Computed values

crystal & case & theory & remark & lowest principal value of the elastic dipole (positive if it expands the crystal) (charge -2, Fermi level at the valence band top) [eV] & middle principal value of the elastic dipole (positive if it expands the crystal) (charge -2, Fermi level at the valence band top) [eV] & highest principal value of the elastic dipole (positive if it expands the crystal) (charge -2, Fermi level at the valence band top) [eV] \\
\hline
m-hafnium oxide & magnesium–titanium complex (Mg_Hf–Ti_Hf), most favourable atomic arrangement for each defect charge & r2SCAN meta-GGA & not checked against measurements & -10.8 & -4.0 & 1.5 \\